First-principles data

Formula & Space group & System & Functional & Remark & Computed energy gap [eV] & experiment \\
\hline
MgGa2SiN4 & I-42m & - & DFT-HSE06 & - & 4.18 & - \\
CdSb2 & I4_122, no. 98 & - & DFT-HSE06 & - & 0.39 & - \\
Ag2InBSe4 & P1 & no spin & r2SCAN+rVV10 & - & 1.14 & - \\
Na3PdIn3O8 & C2/m, no. 12 & - & DFT-HSE06 & - & 2.26 & - \\
La4Pd3Sn4 & R3, no. 146 & - & DFT-r2SCAN & - & 0.00 & - \\
Y6MgSi2S14 & P3, no. 143 & - & DFT-r2SCAN & - & 2.53 & Y6MgSi2S14 (hexagonal, P63): band gap 2.26 eV \\
ScP5 & P21/m & - & DFT-HSE06 & - & 0.75 & - \\
Sr3SnS4 & Cmmm, no. 65 & - & DFT-HSE06 & - & 2.70 & - \\
BiSb3S6 & P2_1/m, no. 11 & - & DFT-HSE06 & - & 1.40 & - \\
TmMn6Sn6 & P6/mmm, no. 191 & - & DFT-r2SCAN & 4f levels left out & 0.00 & - \\
LiBaH3 (lithium barium hydride) & Pm-3m, no. 221 & - & DFT-r2SCAN & - & 2.89 & - \\
Sb4Se3SI4 & Pm & - & DFT-HSE06 & - & 1.99 & - \\
α-Al2O3 & R-3c & start: r²SCAN & GW (G0W0 from r2SCAN) & - & 9.64 & band gap 8.7 eV (α, single crystal) \\
trirutile Ta2VO6 & - & - & DFT-HSE06 & - & 1.62 & - \\
Zn3BeSe4 & I-42m, no. 121 & - & DFT-HSE06 & - & 3.04 & - \\
O3-NaScO2 & R-3m & - & DFT-HSE06 & - & 5.83 & - \\